A (001) slab of V₃WCr in C2/m, #12 (d_slab = 5.8 Å) was studied in N12, where its E_vac − EF equals 3.5 eV.
Within r2SCAN meta-GGA, Cd substituting for Au in Mg6AuZn in C2/m (1 in 4) is found to have a lattice parameter along the a axis of 6.592 Å, a unit cell dimension b of 6.567 Å, a c of 8.114 Å, a mean dopant–neighbour distance over the 8 closest atoms of 2.915 Å and a ΔV/V (per-atom volumes) of 1.411 %.
Within DFT-LDA, a neutral As vacancy (next to 3 Al and 1 Ga) in Ga3Al2P2As3 in Cm (30-atom cell, from the pure elements) (remark: doubtful: it includes the strain energy of another functional's geometry) is found to have an E_f of 3.9 eV.
A lanthanum dopant on a lutetium site (La_Lu) in fergusonite lutetium niobate in C2/c, #15 (1/4 substitution) was studied in r2SCAN+D3(BJ), where its substitution energy E_sub equals 0.4 eV.
CoCuAgAl₂ in Cmcm, #63 was studied in r2SCAN meta-GGA, where its enthalpy of formation equals 0.1 eV/atom.
Within HSE06 hybrid DFT, SnGe₂ZnO₄ in Pm, #6 (remark: doubtful: it includes the strain energy of another functional's geometry) is found to have an enthalpy of mixing ΔH_mix from the Pm end members Sn₃ZnO₄ and Ge₃ZnO₄ of -2.591 meV atom⁻¹.
In₃AlGa₂P₆ in Cm, #8 was studied in PET-MAD-S 1.6 (machine-learned potential), where its modulus of rigidity (Hill average) equals 38.75 GPa, its aggregate Young's modulus Y (VRH) equals 98.38 GPa, its highest Γ-point phonon frequency of the simulation cell equals 408.6 cm-1, its enthalpy of mixing ΔH_mix from the Cm end members InGaP₂ and InAlP₂ equals -0.042 meV atom⁻¹, its Poisson's ratio νH in the Hill approximation equals 0.270 and its empirically estimated Vickers hardness equals 5.851 GPa.
A tellurium dopant on a bromine site (Te_Br) in Cs₂SnBr₂Cl₄ in I4/mmm, #139 (1/8 substitution) was studied in WC, where its total magnetic moment per cell equals 1 Bohr magnetons and its max. atomic spin moment ms equals 0.796 Bohr magnetons.